Calculations on a shorted capacitor of wurtzite Al0.67Sc0.33N (0001) on Pt(111) and under W(110) (8 cation planes thick, ordered alloy with zigzag chains of the rarer cation, fcc Pt and bcc W strained to fit the film, abrupt single-domain model, polarized toward the top interface, at the interface that the polarization points away from) with r2SCAN+rVV10 (remark: not checked against measurements; an electrode reconstructed) yield an areal density of Al(film)–Pt(electrode) contacts of 21.7 per nm², a min. contact length (film Al to electrode Pt) of 3.01 Å and a ⟨d⟩ of Al(film)–Pt(electrode) contacts of 3.04 Å.